Computed values

r²SCAN+rVV10 gives Rb2MnTe2 (Ibam, No. 72) a ΔEf of -1.08 eV atom⁻¹.
r²SCAN predicts that MgMnVTe3 (Pmmn, No. 59) has a ΔEf of -0.72 eV atom⁻¹.